DFT results

| Compound | System | Method | d_min(Ag-Al) at the Ag solute [Å] | d_min(Ag-Ru) at the Ag solute [Å] | Bader partial charge of the Ag impurity atom [e] | V_Voronoi of the Ag solute [Å³] |
|---|---|---|---|---|---|---|
| Ag substituting for Ru at the Σ3 (111)[1-10] symmetric tilt grain boundary in CsCl-type RuAl | most stable site, one solute atom per 0.62 nm² | r²SCAN | 2.66 | 2.91 | -0.85 | 14.4 |